Ta7Nb2 (space group P-3m1), (0001) surface, ending in Ta over Ta and Ta; r2SCAN meta-GGA; electron work function 3.86 eV
cubic trinickel silicide (space group Pm-3m), (110) slab, NiSi termination above 2 Ni; r2SCAN meta-GGA; electron work function 4.62 eV
tetragonal Co3Ga2Al (space group P4/mmm), (100) slab, half a layer of Ga2Al termination above 3 Co; r2SCAN meta-GGA; electron work function 4.39 eV
tetragonal PtGaCrO6 (space group P42nm), (110) slab, 3 O termination above Pt2Ga2Cr2O6; r2SCAN meta-GGA; electron work function 6.51 eV
TmIr3B2 (space group P6/mmm), (0001) surface, ending in 3 Ir over TmB2; r2SCAN meta-GGA; electron work function 5.33 eV
cubic SrLaRh4 (space group F-43m), (100) slab, half a layer of Sr termination above 2 Rh; r2SCAN meta-GGA; electron work function 3.02 eV
tetragonal NdMnGeH (space group P4/nmm), (100) slab, NdMnGeH termination above NdMnGeH; r2SCAN meta-GGA; electron work function 3.34 eV
trigonal Hf2NbC3 (space group P-3m1), (10-11) slab, half a layer of Nb termination above C; r2SCAN meta-GGA; electron work function 2.94 eV
tetragonal Sr2Pt3ZnGe4 (space group P-4m2), (100) slab, SrPt2Ge2 termination above SrPtZnGe2; r2SCAN meta-GGA; electron work function 3.91 eV
Hf3Ge2 (space group P4/mbm), (110) surface, ending in half a plane of Hf2Ge2 over Ge; r2SCAN meta-GGA; electron work function 4.26 eV
Fe2NiPd (space group P4/mmm), (111) surface, ending in Fe2NiPd over Fe2NiPd; r2SCAN meta-GGA; electron work function 4.76 eV
BaAu2 (space group P6/mmm), (10-10) surface, ending in Au over Ba; r2SCAN meta-GGA; electron work function 4.10 eV